r²SCAN+rVV10 predicts that the neutral point defect Al_Co (site 1 of 3) in Co5Ni2Al7 (P-1) (28-atom supercell, elemental reference states) (remark: doubtful: it includes the strain energy of another functional's geometry) has a defect formation energy of 1.3 eV.
DFT-LDA gives the neutral point defect v_Sn in Pb3SnS4 (R-3m) (32-atom supercell, elemental reference states) (remark: doubtful: it includes the strain energy of another functional's geometry) a defect formation energy of 2.0 eV.
DFT-LDA gives the neutral point defect v_Br in Cs2TeCl4Br2 (I4/mmm) (36-atom supercell, elemental reference states) (remark: doubtful: it includes the strain energy of another functional's geometry) a defect formation energy of 2.0 eV.
r²SCAN+D3(BJ)-ATM predicts that a neutral C interstitial in Sr2Au4ZnGe3 (P-4m2) (30-atom cell, from the pure elements) (remark: doubtful: it includes the strain energy of another functional's geometry) has a defect formation energy of 3.1 eV.
GGA-PBEsol gives the neutral point defect v_Si (next to 3 Hf and 3 Mo) in Hf3MoC2Si2 (P3m1) (32-atom supercell, elemental reference states) a defect formation energy of 2.5 eV.
PET-OMat-S+D3(BJ) (machine-learned potential) predicts that the neutral point defect Li_i in In7AlP8 (Fmm2) (32-atom supercell, elemental reference states) has a defect formation energy of -0.7 eV.
r²SCAN+D3(BJ) predicts that the neutral point defect v_Se (site 2 of 4) in Hf3ZrS2Se6 (Cm) (36-atom supercell, elemental reference states) has a defect formation energy of 3.6 eV.
GGA-PBEsol predicts that the neutral point defect Ga_In in InGa4BP6 (P3m1) (48-atom supercell, elemental reference states) has a defect formation energy of -0.8 eV.
r2SCAN meta-GGA gives a neutral Sr vacancy (16-fold site) in SrPt3 (R-3m) (36-atom cell, Pt-rich) a defect formation energy of 0.2 eV.
DFT-LDA gives the neutral point defect v_Pd (site 3 of 5) in ScPd14Au (P4/mmm) (32-atom supercell, elemental reference states) (remark: doubtful: it includes the strain energy of another functional's geometry) a defect formation energy of 2.0 eV.
DFT-LDA predicts that a neutral Sb vacancy in RuSbP (Pmn21) (24-atom cell, from the pure elements) (remark: doubtful: it includes the strain energy of another functional's geometry) has a defect formation energy of 2.5 eV.
PET-OMat-S (machine-learned potential) gives the neutral point defect Te_i in Zn5Se3Te2 (R3m) (40-atom supercell, elemental reference states) a defect formation energy of 2.5 eV.
MACE-MPA-0 (machine-learned potential) gives a neutral Te-on-Se antisite in Cd3Se2Te (I-4m2) (30-atom cell, from the pure elements) a defect formation energy of 0.3 eV.
r²SCAN+rVV10 predicts that a neutral Sn-on-Cd antisite (site 2 of 2) in Cd3SnSe4 (P4/mmm) (32-atom cell, from the pure elements) (remark: doubtful: it includes the strain energy of another functional's geometry) has a defect formation energy of 0.5 eV.
HSE06 hybrid DFT predicts that the neutral point defect v_Mg (14-fold site) in Mg2Pd (I41/amd) (supercell of 48 atoms, under magnesium-rich conditions) (remark: doubtful: it includes the strain energy of another functional's geometry) has a defect formation energy of 1.7 eV.
HSE06 hybrid DFT gives the neutral point defect O_i in YSc3Al4N8 (Cm) (48-atom supercell, elemental reference states) (remark: doubtful: it includes the strain energy of another functional's geometry) a defect formation energy of -0.6 eV.
HSE06 hybrid DFT gives the neutral point defect v_As in In4P3As (P-4m2) (32-atom supercell, elemental reference states) (remark: doubtful: it includes the strain energy of another functional's geometry) a defect formation energy of 3.1 eV.
mBEEF gives the neutral point defect v_Ba (next to 5 Ag and 2 Ga) in Ba4Ag3Ga (Pmm2) (32-atom supercell, elemental reference states) (remark: doubtful: it includes the strain energy of another functional's geometry) a defect formation energy of 1.6 eV.
GGA-PBEsol gives the neutral point defect v_Se (next to 3 Cr and 1 Cu) in Cu2Cr3SbSe8 (R-3m) (28-atom supercell, elemental reference states) a defect formation energy of 2.5 eV.
r²SCAN+SOC gives the neutral point defect v_Sn (site 1 of 3) in Sr2AuCu3Sn4 (P-4m2) (30-atom supercell, elemental reference states) (remark: doubtful: it includes the strain energy of another functional's geometry) a defect formation energy of 1.2 eV.
N12 predicts that a neutral Te vacancy in Ge2SeTe (R3m) (28-atom cell, from the pure elements) (remark: doubtful: it includes the strain energy of another functional's geometry) has a defect formation energy of 2.3 eV.
MS0 gives the neutral point defect v_Ti (site 4 of 4) in Ti4NbAl11 (P4mm) (64-atom supercell, elemental reference states) (remark: doubtful: it includes the strain energy of another functional's geometry) a defect formation energy of 2.0 eV.
HSE06+D3(BJ) gives the neutral point defect O_i in Hf4ZrSe6Te4 (P3m1) (45-atom supercell, elemental reference states) (remark: doubtful: it includes the strain energy of another functional's geometry) a defect formation energy of -2.2 eV.
HSE06 hybrid DFT gives a neutral Pb-on-Te antisite in Pb4SSe2Te (P2/m) (32-atom cell, from the pure elements) (remark: doubtful: it includes the strain energy of another functional's geometry) a defect formation energy of 2.8 eV.